Simulation summary

Within optPBE-vdW, 1T-VSe₂ [P-3m1] is found to have a near-Fermi-level density of states (DOS, window half-width ≈ 0.4 eV) of 0.717 states/eV per atom, a spin polarization near the Fermi level of 26.63 % and a max. atomic spin moment m_s of 0.839 Bohr magnetons.
Within PBEsol+SOC, substitutional Fe on the Co site (Fe_Co) in tetragonal Ru₂CoAl₃ [I4/mmm] (x_Fe = 25%) (remark: doubtful) is found to have a near-Fermi-level density of states (DOS, window half-width ≈ 0.4 eV) of 0.655 states/eV per atom.
Substitutional Se on the O site (Se_O) in tetragonal RuO₂ [P4₂/mnm] (substituted fraction x = 1/16) was studied in DFT-HSE06, where its near-Fermi-level density of states (DOS, window half-width ≈ 0.4 eV) equals 0.284 states/eV per atom.
Neutral H in an interstitial position (Hᵢ) in tetragonal Sr₂Au₃Al₄Sb [P-4m2] (30 atoms per supercell) was studied in MS1, where its near-Fermi-level density of states (DOS, window half-width ≈ 0.4 eV) equals 0.378 states/eV per atom.
Ga substituting for Al (site 1 of 3) in Y2IrPt3Al4 [P-4m2] (1 in 16) was studied in r2SCAN+SOC, where its near-Fermi-level density of states (DOS, window half-width ≈ 0.4 eV) equals 0.489 states/eV per atom.
Within HSE12s, Mg2FeCu7In2 [P21] (middle pair) is found to have a near-Fermi-level density of states (DOS, window half-width ≈ 0.4 eV) of 0.315 states/eV per atom, a spin polarization near the Fermi level of 2.48 %, a net spin magnetisation per cell of 6.751 Bohr magnetons and a max. atomic spin moment m_s of 3.577 Bohr magnetons.
Within r2SCAN+SOC, In substituting for Sn (site 3 of 5) in Sn5Ge9 [Imm2] (1 in 10) is found to have a near-Fermi-level density of states (DOS, window half-width ≈ 0.4 eV) of 0.142 states/eV per atom.
Within DFT (LDA), Ge substituting for Si (next to 5 Ni and 4 Pt) in PtNi3Si2 [P4mm] (1 in 8) is found to have a near-Fermi-level density of states (DOS, window half-width ≈ 0.4 eV) of 0.256 states/eV per atom.